Calculated properties

TaV2SnS8 [P2/m], Ga substituting for V (site 2 of 2), 1 in 4 by LDA (remark: doubtful: it includes the strain energy of another functional's geometry) => substitution energy 1.45 eV
Cd1 Na1 O2 Rb1 [C2/c, monoclinic], (001) face, t_film = 4.8 Å by HSE12s => calculated band gap 2.30 eV
Ge3 Pd1 Pt1 Si1 V6 [Pm, monoclinic] by PET-OMat-S (machine-learned potential) => energy of formation -0.32 eV per atom
Co1 Ni3 Pt1 [I4mm, tetragonal] by MACE-MPA-0 (machine-learned potential) => lowest optical phonon at the zone centre (negative if imaginary) 89.78 cm⁻¹
Cd1 Mg1 Se3 Zn1 [P63mc, hexagonal], (10-10) face, t_film = 10.8 Å by LDA => ionization potential 5.99 eV
Nb5 Te1 [C2/m, monoclinic], Te-site I, on 1 of 4 sublattice sites by r²SCAN+D3(BJ) => density of states within about 0.4 eV of the Fermi level 0.704 states/eV per atom
Co1 Ni1 Pt2 [Pmm2, orthorhombic], (110) face, t_film = 6.5 Å by PBEsol (remark: doubtful) => spin polarisation near the Fermi level -69.86 %
As4 Be1 Sn2 Zn1 [I-4, tetragonal], (100) face, t_film = 11.4 Å by HSE06 => surface energy 0.80 J/m²
As1 Ba1 O6 V1 [P312, trigonal] by PBEsol => energy of formation -2.20 eV per atom
S3 Ti1 [Cmcm, orthorhombic], free-standing 2D crystal, 1L nanosheet by HISS => mean electron mass 0.54 electron masses
Mg1 Sn1 Zr1, (001)-oriented film, thickness t ≈ 8 Å (ordered-cell indices) by LDA => density of states within about 0.2 eV of the Fermi level 0.851 states/eV per atom
Ac4 Br1 Ge4 I3 Mg4 [Pm, monoclinic] by rev-vdW-DF2 (remark: doubtful) => mean electron mass 0.52 electron masses
Cu4 Sn2 Sr1 [I4/mcm, tetragonal] by r2SCAN => density of states within about 0.4 eV of the Fermi level 0.276 states/eV per atom
Ag2AuGaF6 [C2/m], neutral O interstitial, 30-atom cell by r²SCAN+D3(BJ) => net spin moment of the cell 2 μB, largest spin moment on one atom 0.677 μB
Al2 Pt8 Rh1 [C2/m, monoclinic] by HSE12s => density of states within about 0.4 eV of the Fermi level 0.549 states/eV per atom
Ca6Pt5Au [Immm], neutral Ca vacancy (next to 2 Au, 6 Ca and 6 Pt), 24-atom cell, from the pure elements by PBEsol => defect formation energy 2.51 eV
NaC2O2 [P21/c], Ca substituting for Na, 1 in 8 by r2SCAN => substitution energy -0.77 eV
N2 Te1 Zr2 [P63/mmc, hexagonal], Te-site As, on 1 of 6 sublattice sites by HSE06 (remark: doubtful: it includes the strain energy of another functional's geometry) => substitution energy 0.71 eV
MgV4O10 [P-1], W substituting for V (4-fold site), 1 in 8 by vdW-DF-cx => calculated widest gap near the Fermi level 1.790 eV, calculated gap between filled and empty levels 0.000 eV
Pd8Zn3P2 [Cmmm] by PBEsol => bulk modulus 148 GPa
Se2 Y3 [R-3c, rhombohedral] by PET-OMAD-S (machine-learned potential) => volume 26.3 Å³ per atom
In1 Mg1 Y1 Zn2 [F222, orthorhombic] by MACE-MPA-0 (machine-learned potential) => bulk modulus 65 GPa
Mg1 Mo1 N2 [P63/mmc, hexagonal], (11-20) face, t_film = 4.3 Å by HSE06 => calculated band gap 0.50 eV
Al1 N2 Y1 [Pna21, orthorhombic] by HISS+SOC => mean electron mass 0.81 electron masses